Ca-In-Ga compound Ca3In2Ga9 (Immm)
functional: r²SCAN
Ca 3d projected DOS at the Fermi level (states/eV per Ca atom): 0.30
In 5s projected DOS at the Fermi level (states/eV per In atom): 0.090
In 5p projected DOS at the Fermi level (states/eV per In atom): 0.27
Ga 4s projected DOS at the Fermi level (states/eV per Ga atom): 0.076
Ga 4p projected DOS at the Fermi level (states/eV per Ga atom): 0.25

V-Ni-Rh compound VNiRh6 (I4/mmm)
functional: r²SCAN
V 3d projected DOS at the Fermi level (states/eV per V atom): 0.72
Ni 3d projected DOS at the Fermi level (states/eV per Ni atom): 0.74
Rh 4d projected DOS at the Fermi level (states/eV per Rh atom): 1.15

BiTeSe4 (P2/m)
functional: r²SCAN+rVV10
Bi 6s projected DOS at the Fermi level (states/eV per Bi atom): 0.21
Bi 6p projected DOS at the Fermi level (states/eV per Bi atom): 0.035
Te 5s projected DOS at the Fermi level (states/eV per Te atom): 0.15
Te 5p projected DOS at the Fermi level (states/eV per Te atom): 0.045
Se 4p projected DOS at the Fermi level (states/eV per Se atom): 0.62

barium calcium ruthenium silicide BaCaRu2Si2 (P4mm)
functional: r²SCAN
Ba 5d projected DOS at the Fermi level (states/eV per Ba atom): 0.71
Ca 3d projected DOS at the Fermi level (states/eV per Ca atom): 0.24
Ru 4d projected DOS at the Fermi level (states/eV per Ru atom): 0.49
Si 3p projected DOS at the Fermi level (states/eV per Si atom): 0.29